DFT results

According to HSE06, an N dangling bond (backed by two Si) near the interface of Si3N4 on GaN(1-100) (1.5 Å into the amorphous Si3N4 from interface 1, Fermi level at the VBM of GaN, against H2 molecules) (remark: one site in one model; not checked against measurements) has a formation energy of the defect in charge state +1 relative to the same site passivated by hydrogen of 0.35 eV, a formation energy of the defect in charge state 0 relative to the same site passivated by hydrogen of 2.01 eV and a formation energy of the defect in charge state -1 relative to the same site passivated by hydrogen of 4.37 eV.